{"formula": "W3GeSi5", "sg": "Cm", "xc": "PBEsol", "volume [Å³/atom]": 13.6}
{"formula": "CSnZr2 MAX phase", "sg": "P63/mmc", "xc": "MACE-MPA-0 (machine-learned potential)", "volume [Å³/atom]": 17.9}